First-principles data

ωB97M-V//r2SCAN+rVV10 gives atomic N adsorbed on 4H-SiC(000-1), with one H on each top C atom (coverage 1.02 per nm²) (remark: not checked against measurements; a bond of the surface opens) an adsorption energy (negative if bound) of -2.06 eV and an adsorption energy (against half a free N2 molecule) of 2.95 eV. LAK with a full core hole on r2SCAN geometries gives an O atom (neighbours In at 2.08 Å (which has 5 O), In at 2.21 Å (5 O), Zn at 2.22 Å (6 O), In at 2.40 Å (5 O)) in amorphous In-Ga-Zn-O (In:Ga:Zn = 5:1:6) (defect-free, melt-quenched sample 7, broadened by 1 eV, energy scale aligned to the experimental peak of ZnO) (remark: such values missed their lab check; a learned potential made the glass) an onset of the O K-edge absorption (where the cross-section reaches 0.25 Mb) of 531.16 eV, a centroid of the O K-edge absorption (over 528 to 548 eV) of 537.90 eV, a peak energy of the O K-edge absorption (1st of 3 peaks) of 532.7 eV, a peak energy of the O K-edge absorption (2nd of 3 peaks) of 534.8 eV and a peak energy of the O K-edge absorption (3rd of 3 peaks) of 537.4 eV.